With MS-PBEl, we obtain for a neutral Co vacancy in TiFeCoGa (space group F-43m) (32-atom cell, from the pure elements) (remark: doubtful: it includes the strain energy of another functional's geometry) an E_form of 2.54 eV. Calculations on Ba substituting for Sr in Sr2Pd6BSi (space group R-3m) (1 in 8) with r²SCAN+SOC yield a near-Fermi-level density of states (DOS, window half-width ≈ 0.4 eV) of 0.396 states/eV per atom.